Crystal, System, Method, Remark, θ_vdW, Largest opening diameter [Å], "Mean molecular height above the surface, measured to the topmost atom [Å]"
amorphous SiO2 with 4.1 OH per nm², "inhibitor layer of (diethylamino)trimethylsilane (bound by SiMe3(NEt2) + H* → SiC3H9* + C4H11N), 1.45 nm² cell, 0.7 molecules per nm²", r2SCAN+rVV10, one patch of a glass that a learned potential made; the slab has a lower form, 0.20, 10.1, 2.7